Calculated properties

## HfNb3Mo3Al (R3)
r2SCAN results
calculated band gap: 0.00 eV

## Ag3P11 (Cm), +1% biaxial strain in the (100) plane
r2SCAN results
calculated band gap: 1.03 eV

## Si6H16O4P2 (P-1)
DD-r²SCANH results
calculated band gap: 5.90 eV

## MnGa2Al6 (P-62m), +2% uniaxial strain along [0001], other dimensions held
HSE06 results
calculated band gap: 0.00 eV

## Mn6Ge2P (P-62m), FM
HSE06 results
calculated band gap: 0.00 eV

## carbon ditelluride (Pbcn)
RS-DDH results
calculated band gap: 1.93 eV

## Y4BiSb3 (Cmmm)
SCAN+rVV10 results
calculated band gap: 0.00 eV

## FeB-type MnB (Pnma), +1.5% biaxial strain in the (010) plane
PBEsol+DMFT results
calculated band gap: 0.00 eV
measured: unstrained MnB (Pnma): band gap 0 eV (a metal, no gap)

## NbMo3S8 (Imm2)
HSE06+D3(BJ) results
calculated band gap: 0.00 eV

## Ge2S5 (C2/m)
mTASK results
calculated band gap: 1.96 eV

## RuTiTaO6 (P42nm)
PBEsol+SOC results
calculated band gap: 0.00 eV

## Sc4SnAsTe2 (P2/m)
r²SCAN+rVV10 results
calculated band gap: 0.00 eV

## Mn3AuN (P-4m2), +3% biaxial strain in the (110) plane, other dimensions held
r2SCAN results
calculated band gap: 0.00 eV

## AgCu3Sn3 (I4mm)
HSE06 results
calculated band gap: 0.00 eV

## La3Cd4 (Immm)
HSE06 results
calculated band gap: 0.00 eV

## Mn5Pd (P-3m1)
r2SCAN results
remark: doubtful
calculated band gap: 0.00 eV

## HfCuGa2 (Cmcm), at 8 GPa
HSE06 results
calculated band gap: 0.00 eV

## Rh2Pt3Cu2 (R3m)
PBEsol results
calculated band gap: 0.00 eV

## Rb2CuAuCl2Br4 (I4/mmm), at 1 GPa
PBE0 results
calculated band gap: 1.60 eV

## Nb7Mo (P4/mmm), (110) biaxial strain, ε = -1.5%
r²SCAN+D3(BJ) results
calculated band gap: 0.00 eV

## LaCdGeI (R-3m), at the lattice parameters of LaZnGeI
HSE06+D3(BJ) results
calculated band gap: 0.82 eV

## Ta2SnO6 (C2/c)
HSE06 results
calculated band gap: 3.12 eV

## SiBr4 (C2/c), at 8 GPa
SCAN0 results
calculated band gap: 6.19 eV

## Pb3SeO6 (R-3), on the lattice of Ba3SeO6
DD-r²SCANH results
calculated band gap: 2.56 eV